Simulation summary

- (0001)-oriented β-Si₃N₄ with a mixed surface termination of F (6.0 per nm²) and NH (6.0 per nm²), etch step (*N)2(*NH)SiF + Cl(g) → (*N)2SiClF + *NH• (Cl• breaking the Si-N back bond (to *NH), from the Si side), A = 1.50 nm² per surface cell: r2SCAN+rVV10 (remark: the saddle covers only a later part of the step; the saddle may be that of another motion) Si-Cl separation at the saddle point (bond formed in the reaction) 2.08 Å, r(Si-N) at the TS, bond broken 3.26 Å, lower bound on the magnitude of the transition-state imaginary frequency 829 1/cm